r2SCAN+rVV10 run on amorphous As30Te59Se11 (remark: a learned potential made the glass) finished: density = 5.35 g/cm³
a learned potential run on amorphous Sb18Si10Se72 finished: density = 4.389 g/cm³, number density = 32.397 atoms/nm³
r2SCAN+rVV10 run on amorphous 69.3TiO2-17.6Ta2O5-13.1La2O3 (mol%) (remark: a learned potential made the glass) finished: density = 5.762 g/cm³, Young's modulus = 100.358 GPa, mean coordination of the cations = 6.162, mean bond length = 2.107 Å, formation energy = -3.346 eV/atom
r2SCAN+rVV10 run on amorphous 25In2O3-46.2ZnO-28.7ZrO2 (mol%) (remark: a learned potential made the glass) finished: density = 6.02 g/cm³
r2SCAN+rVV10 run on amorphous 84SiO2-16BaO (mol%) (remark: a learned potential made the glass) finished: density = 2.898 g/cm³, Young's modulus = 56.055 GPa, mean coordination of the cations = 4.509, mean bond length = 1.942 Å, formation energy = -3.041 eV/atom
r2SCAN+rVV10 run on amorphous Sb47Ga13Te40 (remark: a learned potential made the glass) finished: density = 5.837 g/cm³, Young's modulus = 26.496 GPa, mean coordination = 2.992, mean bond length = 2.822 Å, formation energy = -0.039 eV/atom
r2SCAN+rVV10 run on amorphous Ge41As21Te22Se16 (remark: a learned potential made the glass) finished: density = 5.130 g/cm³, Young's modulus = 30.897 GPa, mean coordination = 3.040, mean bond length = 2.549 Å, formation energy = 0.021 eV/atom
r2SCAN+rVV10 run on amorphous Si88Zr12 oxynitride with 72% N (remark: a learned potential made the glass) finished: density = 3.260 g/cm³, Young's modulus = 185.867 GPa, mean coordination of the cations = 4.211, mean bond length = 1.790 Å, formation energy = -1.589 eV/atom
r2SCAN+rVV10 run on amorphous 68.4SiO2-19.1B2O3-12.5P2O5 (mol%) (remark: a learned potential made the glass) finished: density = 2.250 g/cm³, Young's modulus = 55.759 GPa, mean coordination of the cations = 3.771, mean bond length = 1.546 Å, formation energy = -2.698 eV/atom
r2SCAN+rVV10 run on amorphous 63Bi2O3-25Nb2O5-12Al2O3 (mol%) (remark: a learned potential made the glass) finished: density = 7.009 g/cm³, Young's modulus = 55.814 GPa, mean coordination of the cations = 5.259, mean bond length = 2.165 Å, formation energy = -2.032 eV/atom
r2SCAN+rVV10 run on amorphous 55TiO2-45ZrO2 (mol%) (remark: a learned potential made the glass) finished: density = 4.681 g/cm³, Young's modulus = 132.818 GPa, mean coordination of the cations = 6.100, mean bond length = 2.038 Å, formation energy = -3.463 eV/atom
r2SCAN+rVV10 run on amorphous Si0.92Al0.08O0.372N1.059 (remark: a learned potential made the glass) finished: density = 2.956 g/cm³, Young's modulus = 215.017 GPa, mean coordination of the cations = 4.024, mean bond length = 1.728 Å, formation energy = -1.506 eV/atom